First-principles data

Formula; System; Theory; Remark; F 1s core-level binding energy (CLBE, from the surface's pre-adsorption vacuum level, aligned to one measured peak) [eV]
AlN(0001) with 75% F coverage relative to the top-layer Al sites; "surface F atom (bonded to Al, and to Hf of the adsorbate; 0.2 Å below the adsorbate-free surface's top heavy atom; one of 2 alike) beside intact adsorbed HfCl4, adsorbate coverage of 1.00 per nm²"; PBEsol ΔSCF on r²SCAN+rVV10 geometries; "its lab check passed, but had no case like this; the slab has an unscreened polarization field; the slab's own field lowers the top's lines by roughly 0.55 eV against the substrate's; a bond of the surface opens"; 692.36
monoclinic HfO2 (-111) surface after fluorination (18.3 × 10¹⁴ F atoms/cm²); "surface F atom (bonded to Hf; 0.5 Å below the adsorbate-free surface's top heavy atom) beside intact adsorbed iPrOH, adsorbate coverage of 0.76 per nm²"; PBEsol ΔSCF on r²SCAN+rVV10 geometries; "its lab check passed, but had no case like this; the surface is metastable, as it has a lower form; a bond of the surface opens"; 691.07